{"formula": "bcc vanadium", "xc": "LDA", "D(E) averaged from about 0.4 eV below to about 0.4 eV above E_F [states/eV per atom]": 1.635}
{"formula": "ScAg2Sb (scandium silver antimonide)", "sg": "P4/mmm, tetragonal", "xc": "HSE", "D(E) averaged from about 0.4 eV below to about 0.4 eV above E_F [states/eV per atom]": 0.215}
{"formula": "intermetallic LaPdBi2", "sg": "C2/m, monoclinic", "case": "neutral Pd monovacancy (V(Pd)), simulation box of 32 atoms", "xc": "r²SCAN", "D(E) averaged from about 0.4 eV below to about 0.4 eV above E_F [states/eV per atom]": 0.553}
{"formula": "HfZr2TiN4 (hafnium zirconium titanium nitride)", "sg": "I-4m2, tetragonal", "case": "neutral N monovacancy (V(N)) (next to 1 Hf, 2 Ti and 3 Zr), simulation box of 32 atoms", "xc": "r²SCAN", "D(E) averaged from about 0.4 eV below to about 0.4 eV above E_F [states/eV per atom]": 0.384}
{"formula": "intermetallic Mg2GdNi9", "sg": "R-3m, rhombohedral", "case": "neutral Ni monovacancy (V(Ni)) (site 3 of 3), simulation box of 36 atoms", "xc": "r²SCAN", "D(E) averaged from about 0.4 eV below to about 0.4 eV above E_F [states/eV per atom]": 0.879, "spin polarization ratio near the Fermi energy [%]": -39.91, "largest on-site spin moment [μB]": 6.758}
{"formula": "hafnium ditelluride", "sg": "P-3m1, trigonal", "case": "at a (0001) biaxial strain of -2.4%", "xc": "rev-vdW-DF2", "remark": "doubtful", "D(E) averaged from about 0.4 eV below to about 0.4 eV above E_F [states/eV per atom]": 0.290}
{"formula": "La5Ir2Sb (lanthanum iridium antimonide)", "sg": "Fmmm, orthorhombic", "case": "neutral La monovacancy (V(La)) (3-fold site), simulation box of 32 atoms", "xc": "rev-vdW-DF2", "D(E) averaged from about 0.4 eV below to about 0.4 eV above E_F [states/eV per atom]": 0.901}
{"formula": "WCs2ClBr5", "sg": "I4mm, tetragonal", "case": "Na incorporated on the Cs sublattice (Na(Cs)), 1 of 8 replaced", "xc": "HISS", "remark": "doubtful: it relaxed to a cell whose proportions differ from the given one's by over 8%", "D(E) averaged from about 0.4 eV below to about 0.4 eV above E_F [states/eV per atom]": 0.010}
{"formula": "intermetallic Co2Ga3", "sg": "P-3m1, trigonal", "case": "neutral Ga self-interstitial (Ga(i)), simulation box of 30 atoms", "xc": "GGA-PBEsol", "D(E) averaged from about 0.4 eV below to about 0.4 eV above E_F [states/eV per atom]": 0.615}
{"formula": "Na2RuF6", "sg": "P-31m", "case": "Mg substituting for Na, 1 in 6", "xc": "BEEF-vdW", "D(E) averaged from about 0.4 eV below to about 0.4 eV above E_F [states/eV per atom]": 0.388, "spin polarization ratio near the Fermi energy [%]": -97.76, "net spin magnetization integrated over the cell [μB]": 4.999, "largest on-site spin moment [μB]": 1.328}
{"formula": "LaMn3Ge2 (lanthanum manganese germanide)", "sg": "P6_3/mmc, hexagonal", "xc": "r²SCAN", "D(E) averaged from about 0.4 eV below to about 0.4 eV above E_F [states/eV per atom]": 0.833, "spin polarization ratio near the Fermi energy [%]": -46.17, "largest on-site spin moment [μB]": 3.837}
{"formula": "intermetallic Nb3Mo13", "sg": "Pm-3m, cubic", "xc": "r2SCAN+SOC", "D(E) averaged from about 0.4 eV below to about 0.4 eV above E_F [states/eV per atom]": 0.471}
{"formula": "intermetallic Ni2In3", "sg": "P-3m1, trigonal", "case": "Mn incorporated on the In sublattice (Mn(In)) (11-fold site), 1 of 18 replaced", "xc": "HISS", "remark": "doubtful: the average over energy may be far from the value at the Fermi level itself, and can even change the other way", "D(E) averaged from about 0.4 eV below to about 0.4 eV above E_F [states/eV per atom]": 0.259}
{"formula": "Pd4La2Ge3Si", "sg": "P-4m2, tetragonal", "case": "neutral Ge monovacancy (V(Ge)) (5-fold site), simulation box of 30 atoms", "xc": "HSE", "D(E) averaged from about 0.4 eV below to about 0.4 eV above E_F [states/eV per atom]": 0.422}
{"formula": "intermetallic UAu2Sn", "sg": "R-3m, rhombohedral", "case": "Pb incorporated on the Sn sublattice (Pb(Sn)), 1 of 8 replaced", "xc": "GGA-PBEsol", "D(E) averaged from about 0.4 eV below to about 0.4 eV above E_F [states/eV per atom]": 1.740, "net spin magnetization integrated over the cell [μB]": 0.000, "largest on-site spin moment [μB]": 2.055}
{"formula": "Co7Cu3", "sg": "P3m1", "case": "Ni substituting for Co (site 7 of 7), 14.3% Ni", "xc": "LDA", "D(E) averaged from about 0.4 eV below to about 0.4 eV above E_F [states/eV per atom]": 0.923, "spin polarization ratio near the Fermi energy [%]": -50.81, "net spin magnetization integrated over the cell [μB]": 9.868, "largest on-site spin moment [μB]": 1.591}
{"formula": "intermetallic Nb2CrFe3", "sg": "R-3m, rhombohedral", "xc": "r²SCAN", "D(E) averaged from about 0.4 eV below to about 0.4 eV above E_F [states/eV per atom]": 1.262}
{"formula": "Ra2CaPtO6 (radium calcium platinum oxide)", "sg": "Fm-3m, cubic", "case": "Cl incorporated on the O sublattice (Cl(O)), 1 of 24 replaced", "xc": "GGA-PBEsol", "remark": "doubtful: the cell isn't fully relaxed", "D(E) averaged from about 0.4 eV below to about 0.4 eV above E_F [states/eV per atom]": 0.629}
{"formula": "SnGe14C", "sg": "P3m1, trigonal", "case": "neutral Sn monovacancy (V(Sn)), simulation box of 64 atoms", "xc": "GFN1-xTB (tight binding)", "D(E) averaged from about 0.4 eV below to about 0.4 eV above E_F [states/eV per atom]": 0.298}
{"formula": "Pt2Ge (platinum germanide)", "sg": "Pnma, orthorhombic", "xc": "SOGGA", "D(E) averaged from about 0.4 eV below to about 0.4 eV above E_F [states/eV per atom]": 0.246}
{"formula": "nickel oxide", "sg": "Fm-3m, cubic", "case": "Au incorporated on the Ni sublattice (Au(Ni)), Au doping level: 6.25%", "xc": "GGA-PBEsol", "remark": "not the ground state; doubtful: the moment doesn't fit the electron count, so bands are partly filled on this k-mesh", "D(E) averaged from about 0.4 eV below to about 0.4 eV above E_F [states/eV per atom]": 0.774, "spin polarization ratio near the Fermi energy [%]": -20.40, "net spin magnetization integrated over the cell [μB]": 19.37, "largest on-site spin moment [μB]": 1.256}
{"formula": "LaZn2Al2", "sg": "I4/mmm", "case": "neutral Zn-on-La antisite, 25-atom cell", "xc": "GGA-PBEsol", "D(E) averaged from about 0.4 eV below to about 0.4 eV above E_F [states/eV per atom]": 0.352}
{"formula": "Sc3AsTe3", "sg": "P2_1/m, monoclinic", "xc": "r²SCAN", "D(E) averaged from about 0.4 eV below to about 0.4 eV above E_F [states/eV per atom]": 0.162}
{"formula": "intermetallic Hf2CoAl8", "sg": "P4/mmm, tetragonal", "case": "Zr incorporated on the Hf sublattice (Zr(Hf)), 1 of 8 replaced", "xc": "vdW-DF-cx", "D(E) averaged from about 0.4 eV below to about 0.4 eV above E_F [states/eV per atom]": 0.380}